## hexagonal Ti3Se4 (P6_3/m, hexagonal), Ga substituting for Ti, 5.56% Ga-doped
r²SCAN results
unit-cell parameter a: 9.896 Å
c-axis lattice parameter: 3.609 Å
⟨d⟩ from the doped site to its 6 NNs: 2.647 Å
atomic volume change ΔΩ/Ω0: 0.999 %

## Mo4Al3 (I4/mmm)
r²SCAN results
unit-cell parameter a: 3.232 Å
c-axis lattice parameter: 20.51 Å